We ran LAK on SbVBi<sub>2</sub>I<sub>2</sub> [P-6m2] and found that its D(E) averaged from about 0.2 eV below to about 0.2 eV above E<sub>F</sub> is 0.487 states/eV per atom, its spin polarization near the Fermi level is -24.77 % and its largest local magnetic moment (spin contribution) is 2.509 Bohr magnetons.
When ordered Ge<sub>0.75</sub>Sn<sub>0.25</sub> [P-4m2] (uniaxial [110] strain of +2.4%) is calculated with LDA, the D(E) averaged from about 0.2 eV below to about 0.2 eV above E<sub>F</sub> is 0.041 states/eV per atom, the strain energy per atom is 3.645 meV per atom and the tension-positive uniaxial stress is 1.992 GPa.